Within r²SCAN+U, Ti2O3 [No. 8] is found to have an effective mass of electrons of 1.80 m_e.